Relaxed structures from a DFT study of these cases:
- Pd in place of one Al atom in the top plane of the Al-terminated θ-CuAl2(001) surface
- Pd in place of one Al atom 2.3 Å below the Al-terminated θ-CuAl2(001) surface
- Pd in place of one Al atom 4.7 Å below the Al-terminated θ-CuAl2(001) surface

They can include metastable forms, forms that only their symmetry keeps from distorting, and reference structures, such as a clean host or a free molecule. Many lattices were held, and may come from another functional. Learned potentials proposed many of the starting structures, and made any amorphous part.

A slab (47 Al, 20 Cu and 1 Pd atoms), relaxed in rev-vdW-DF2 with the first 24 atoms held:
68
Lattice="8.5418 0 0 0 8.5418 0 0 0 25.7" pbc="T T F"
Al 2.135 0.783 5.5
Al 5.054 2.135 5.5
Al 7.758 2.135 5.5
Al 2.135 3.488 5.5
Al 6.406 5.054 5.5
Al 0.783 6.406 5.5
Al 3.488 6.406 5.5
Al 6.406 7.758 5.5
Cu 0 0 6.717
Cu 4.271 0 6.717
Cu 0 4.271 6.717
Cu 4.271 4.271 6.717
Al 6.406 0.783 7.934
Al 0.783 2.135 7.934
Al 3.488 2.135 7.934
Al 6.406 3.488 7.934
Al 2.135 5.054 7.934
Al 5.054 6.406 7.934
Al 7.758 6.406 7.934
Al 2.135 7.758 7.934
Cu 0 0 9.15
Cu 4.271 0 9.15
Cu 0 4.271 9.15
Cu 4.271 4.271 9.15
Al 7.767 2.136 10.349
Al 6.405 5.042 10.348
Al 0.788 6.401 10.346
Al 6.404 7.753 10.335
Al 2.138 0.776 10.351
Al 5.048 2.135 10.362
Al 2.137 3.491 10.362
Al 3.504 6.402 10.363
Cu 0 8.528 11.545
Cu 0.002 4.274 11.563
Cu 4.275 4.264 11.577
Cu 4.279 8.539 11.566
Al 6.408 0.801 12.743
Al 0.789 2.133 12.737
Al 2.159 7.731 12.741
Al 3.513 2.128 12.783
Al 6.407 3.479 12.773
Al 2.154 5.046 12.776
Al 5.012 6.39 12.824
Al 7.738 6.39 12.77
Cu 0.037 8.519 13.935
Cu 4.276 4.242 14.031
Cu 0.021 4.264 13.984
Cu 4.276 8.535 14.001
Al 6.435 7.774 15.028
Al 2.162 0.789 15.112
Al 7.763 2.104 15.123
Al 6.418 4.976 15.131
Al 0.901 6.382 15.106
Al 5.052 2.108 15.214
Al 2.146 3.479 15.151
Al 3.71 6.382 15.379
Cu 0.062 8.517 16.363
Cu 4.268 0.06 16.523
Cu 8.532 4.255 16.468
Cu 4.309 4.194 16.585
Pd 5.854 6.477 17.072
Al 3.231 2.125 17.476
Al 6.433 3.242 17.482
Al 2.153 5.063 17.468
Al 2.168 7.739 17.453
Al 6.488 0.498 17.605
Al 0.559 2.086 17.578
Al 8.247 6.425 17.74

A slab (47 Al, 20 Cu and 1 Pd atoms), relaxed in rev-vdW-DF2 with the first 24 atoms held:
68
Lattice="8.5418 0 0 0 8.5418 0 0 0 25.7" pbc="T T F"
Al 2.135 0.783 5.5
Al 5.054 2.135 5.5
Al 7.758 2.135 5.5
Al 2.135 3.488 5.5
Al 6.406 5.054 5.5
Al 0.783 6.406 5.5
Al 3.488 6.406 5.5
Al 6.406 7.758 5.5
Cu 0 0 6.717
Cu 4.271 0 6.717
Cu 0 4.271 6.717
Cu 4.271 4.271 6.717
Al 6.406 0.783 7.934
Al 0.783 2.135 7.934
Al 3.488 2.135 7.934
Al 6.406 3.488 7.934
Al 2.135 5.054 7.934
Al 5.054 6.406 7.934
Al 7.758 6.406 7.934
Al 2.135 7.758 7.934
Cu 0 0 9.15
Cu 4.271 0 9.15
Cu 0 4.271 9.15
Cu 4.271 4.271 9.15
Al 6.407 7.761 10.348
Al 2.133 0.776 10.36
Al 5.042 2.135 10.359
Al 7.771 2.135 10.371
Al 2.134 3.496 10.361
Al 6.407 5.051 10.35
Al 0.781 6.406 10.353
Al 3.489 6.406 10.356
Cu 0.005 4.274 11.563
Cu 4.27 4.271 11.567
Cu 0.004 8.537 11.561
Cu 4.27 8.54 11.565
Al 6.413 0.781 12.752
Al 0.779 2.133 12.772
Al 3.485 2.133 12.766
Al 6.413 3.485 12.753
Al 2.129 5.06 12.787
Al 5.034 6.402 12.794
Al 7.764 6.403 12.78
Al 2.129 7.748 12.778
Cu 4.251 0.001 13.985
Cu 4.25 4.26 13.992
Cu 8.538 4.277 14.003
Cu 8.539 8.526 13.999
Al 6.39 5.037 15.083
Al 6.391 7.763 15.079
Al 2.092 0.766 15.161
Al 5.11 2.13 15.153
Al 7.801 2.127 15.156
Al 2.093 3.496 15.166
Al 0.825 6.399 15.209
Al 3.602 6.399 15.263
Cu 4.285 0.115 16.436
Cu 4.298 4.147 16.454
Cu 8.506 4.377 16.544
Cu 8.509 8.422 16.534
Al 3.316 2.13 17.443
Al 6.91 6.392 17.408
Al 6.409 0.753 17.518
Al 0.66 2.126 17.532
Al 6.421 3.425 17.494
Al 2.176 5.023 17.525
Al 2.173 7.779 17.52
Pd 4.292 6.41 17.74

A slab (47 Al, 20 Cu and 1 Pd atoms), relaxed in rev-vdW-DF2 with the first 24 atoms held:
68
Lattice="8.5418 0 0 0 8.5418 0 0 0 25.7" pbc="T T F"
Al 2.135 0.783 5.5
Al 5.054 2.135 5.5
Al 7.758 2.135 5.5
Al 2.135 3.488 5.5
Al 6.406 5.054 5.5
Al 0.783 6.406 5.5
Al 3.488 6.406 5.5
Al 6.406 7.758 5.5
Cu 0 0 6.717
Cu 4.271 0 6.717
Cu 0 4.271 6.717
Cu 4.271 4.271 6.717
Al 6.406 0.783 7.934
Al 0.783 2.135 7.934
Al 3.488 2.135 7.934
Al 6.406 3.488 7.934
Al 2.135 5.054 7.934
Al 5.054 6.406 7.934
Al 7.758 6.406 7.934
Al 2.135 7.758 7.934
Cu 0 0 9.15
Cu 4.271 0 9.15
Cu 0 4.271 9.15
Cu 4.271 4.271 9.15
Al 7.767 2.135 10.348
Al 2.144 0.774 10.363
Al 5.051 2.135 10.367
Al 2.144 3.495 10.362
Al 6.413 5.053 10.357
Al 0.761 6.406 10.361
Al 3.479 6.407 10.37
Al 6.413 7.759 10.358
Cu 0.008 0.002 11.548
Cu 0.008 4.268 11.547
Cu 4.279 4.289 11.562
Cu 4.28 8.523 11.563
Al 6.424 0.778 12.739
Al 0.837 2.135 12.724
Al 6.424 3.492 12.738
Al 3.537 2.135 12.762
Al 2.141 5.051 12.792
Al 5.123 6.406 12.772
Al 2.142 7.766 12.796
Al 7.874 6.406 12.862
Cu 4.325 0 13.983
Cu 0.019 0.097 13.955
Cu 0.018 4.172 13.952
Cu 4.325 4.271 13.981
Pd 1.057 6.405 14.943
Al 2.191 3.519 15.149
Al 6.484 5.051 15.12
Al 6.484 7.761 15.121
Al 2.192 0.748 15.157
Al 5.065 2.135 15.151
Al 7.76 2.134 15.152
Al 3.556 6.405 15.184
Cu 0.047 0.082 16.418
Cu 0.045 4.19 16.412
Cu 4.316 4.309 16.482
Cu 4.312 8.503 16.486
Al 8.015 6.406 17.224
Al 6.437 0.813 17.435
Al 0.962 2.138 17.413
Al 6.438 3.455 17.432
Al 2.116 5.094 17.424
Al 5.354 6.406 17.398
Al 2.115 7.698 17.42
Al 3.573 2.139 17.493

A slab (47 Al, 20 Cu and 1 Pd atoms), relaxed in rev-vdW-DF2 with the first 24 atoms held:
68
Lattice="8.5418 0 0 0 8.5418 0 0 0 25.7" pbc="T T F"
Al 2.135 0.783 5.5
Al 5.054 2.135 5.5
Al 7.758 2.135 5.5
Al 2.135 3.488 5.5
Al 6.406 5.054 5.5
Al 0.783 6.406 5.5
Al 3.488 6.406 5.5
Al 6.406 7.758 5.5
Cu 0 0 6.717
Cu 4.271 0 6.717
Cu 0 4.271 6.717
Cu 4.271 4.271 6.717
Al 6.406 0.783 7.934
Al 0.783 2.135 7.934
Al 3.488 2.135 7.934
Al 6.406 3.488 7.934
Al 2.135 5.054 7.934
Al 5.054 6.406 7.934
Al 7.758 6.406 7.934
Al 2.135 7.758 7.934
Cu 0 0 9.15
Cu 4.271 0 9.15
Cu 0 4.271 9.15
Cu 4.271 4.271 9.15
Al 7.719 2.135 10.327
Al 3.413 6.406 10.349
Al 2.121 0.777 10.351
Al 5.026 2.135 10.359
Al 2.121 3.494 10.35
Al 6.415 5.06 10.374
Al 6.414 7.754 10.374
Al 0.66 6.406 10.478
Cu 8.526 0.074 11.546
Cu 8.527 4.196 11.545
Cu 4.238 4.276 11.547
Cu 4.238 8.535 11.547
Al 6.388 0.742 12.746
Al 0.785 2.135 12.74
Al 3.488 2.135 12.733
Al 6.388 3.53 12.745
Al 2.081 5.042 12.736
Al 5 6.406 12.744
Al 2.08 7.769 12.735
Pd 7.517 6.406 12.756
Cu 8.531 0.069 13.966
Cu 8.532 4.2 13.966
Cu 4.236 4.273 13.967
Cu 4.236 8.537 13.967
Al 0.675 6.406 14.999
Al 2.113 0.786 15.138
Al 5.017 2.135 15.132
Al 7.697 2.135 15.138
Al 2.114 3.481 15.139
Al 6.411 5.076 15.091
Al 3.4 6.406 15.119
Al 6.411 7.735 15.091
Cu 8.508 0.012 16.435
Cu 4.237 4.294 16.432
Cu 8.509 4.255 16.435
Cu 4.239 8.517 16.431
Al 6.364 0.819 17.412
Al 0.817 2.134 17.413
Al 3.448 2.133 17.43
Al 6.364 3.455 17.413
Al 2.087 5.103 17.406
Al 5.131 6.405 17.392
Al 7.759 6.404 17.414
Al 2.088 7.713 17.41
